Crystal	System	Method	Remark	Zr-91 spin-dipolar hyperfine constant A$_{dip}$ (A∥ = A$_{iso}$ + 2A_dip) [MHz]
baddeleyite (zirconia)	Va$_\text{O}$-Ta$_\text{Zr}$ associate, charge 0, spin 1/2, on the O site with 4 Zr at a mean 2.21 Å, about C1 symmetry, nucleus: Zr with 6 O at 2.04 to 2.31 Å, 3.32 Å from the atom with the most spin	r2SCAN on HSE06 geometries	hardly checked against measurements for such a metal; the isotropic part lacks core polarization; in a test radical the isotropic part was over 25% off the all-electron value	2.29